| Compound | Space group | Method | Result |
|---|---|---|---|
| HfZnCs$_2$S$_4$ | Fddd, No. 70 | r²SCAN+rVV10 | band centre from the valence band top (filled shells, S 3p) -1.34 eV |
| ScCsTeSe | R3m, No. 160 | r²SCAN+rVV10 | band centre from the valence band top (filled shells, Te 5p) -1.85 eV; electrons per atom (filled shells, Se 4p) 5.0; band centre from the valence band top (filled shells, Se 4p) -2.54 eV |
| FeMnLa$_3$S$_7$ | P6$_3$, No. 173 | r²SCAN | band centre from the valence band top (filled shells, Fe 3d) -3.99 eV; electrons per atom (filled shells, S 3p) 4.8; band centre from the valence band top (filled shells, S 3p) -2.48 eV |
| YRbTe$_2$ | P6$_3$/mmc, No. 194 | r²SCAN+rVV10 | band centre from the valence band top (filled shells, Te 5p) -1.63 eV |
| SnInAgBr$_6$ | P4$_2$nm, No. 102 | r²SCAN+rVV10 | band centre from the valence band top (filled shells, Sn 5s) -5.07 eV; electrons per atom (filled shells, Sn 5p) 1.4; electrons per atom (filled shells, Br 4p) 5.4; band centre from the valence band top (filled shells, Br 4p) -2.47 eV |
| YLiRb$_2$Sb$_2$ | Ibam, No. 72 | r²SCAN+rVV10 | band centre from the valence band top (filled shells, Sb 5p) -1.16 eV |
| Al4GeS4 | Pa-3 | r²SCAN | band centre from the valence band top (filled shells, S 3p) -3.08 eV |
| PuRb$_3$Br$_6$ | P2$_1$/c, No. 14 | r²SCAN+U | band centre from the valence band top (filled shells, Br 4p) -1.89 eV |
| InAg$_3$Cl$_6$ | P2$_1$/c, No. 14 | r²SCAN | band centre from the valence band top (filled shells, Cl 3p) -2.76 eV |
| Cs6PbI8 | R-3 | r²SCAN+rVV10 | band centre from the valence band top (filled shells, I 5p) -0.68 eV |
| PdTl$_3$Na$_3$Br$_8$ | C2/m, No. 12 | r²SCAN+rVV10 | band centre from the valence band top (filled shells, Br 4p) -2.00 eV |
| InAgBr$_4$ | P$\bar{4}$2c, No. 112 | r²SCAN+rVV10 | band centre from the valence band top (filled shells, Br 4p) -1.90 eV |